bixbyite In2O3 (Ia-3), vacancy of In, charge -2, spin 1/2, on the In site with 6 O at a mean 2.19 Å, about C1 symmetry; r2SCAN on HSE06 geometries (remark: this charge is never the stable one); combined contribution of all indium atoms to the net spin magnetisation: -0.03 electrons; combined contribution of all oxygen atoms to the net spin magnetisation: 1.03 electrons